PET-OMat-S (machine-learned potential) run on AlCs6Sb3 (P2_1/m), (010) face, slab thickness = 12.9 Å finished: surface formation energy = 0.2 J/m²
LDA run on Ge9C (R3m), (11-20) surface, 3.9 Å film (remark: doubtful: it includes the strain energy of another functional's geometry) finished: surface formation energy = 0.8 J/m²
WC run on NaPdO6I (P312), (11-20) surface, 7.7 Å film (remark: doubtful: it includes the strain energy of another functional's geometry) finished: surface formation energy = 1.4 J/m²
PBEsol run on SrAuAs (P-6m2), (11-20) surface, 8.8 Å film finished: surface formation energy = 0.8 J/m²
r2SCAN run on AuMg2Ba (Cmcm), (001) face, slab thickness = 12.6 Å finished: surface formation energy = 0.7 J/m²
PBEsol run on Zn2CaSb2 (Amm2), (010) face, slab thickness = 12.9 Å finished: surface formation energy = 0.6 J/m²
r2SCAN run on IrSn4 (Ccce), (010) surface, 5.7 Å film finished: surface formation energy = 0.6 J/m²
r2SCAN run on Ir4TiSc3 (P4/mmm), (110) face, slab thickness = 10.9 Å finished: surface formation energy = 2.0 J/m²
PBEsol run on RbAgC2 (P4/mmm), (110) surface, 12.6 Å film finished: surface formation energy = 0.1 J/m²
r2SCAN+rVV10 run on AlInPd2Ba (P4/nmm), (100) face, slab thickness = 4.6 Å finished: surface formation energy = 0.9 J/m²
PBEsol run on TlSbO4 (Cmmm), (100) face, slab thickness = 13.7 Å finished: surface formation energy = 1.5 J/m²
PBEsol run on TiRh5Ga4 (P4/mmm), (110) surface, 4.2 Å film finished: surface formation energy = 1.8 J/m²
r2SCAN run on Ba3Au3Ag2 (Cmcm), (010) surface, 11.6 Å film finished: surface formation energy = 0.5 J/m²
SevenNet-0 (machine-learned potential) run on BiCuBaAs (P4/nmm), (100) face, slab thickness = 4.4 Å finished: surface formation energy = 0.4 J/m²
r2SCAN+D3(BJ) run on HgCd4Se2Te3 (R3m), (010) face, slab thickness = 6.7 Å (remark: doubtful: it includes the strain energy of another functional's geometry) finished: surface formation energy = 0.4 J/m²
r2SCAN run on AuCu5 (P-62m), (10-10) surface, 15.6 Å film finished: surface formation energy = 1.6 J/m²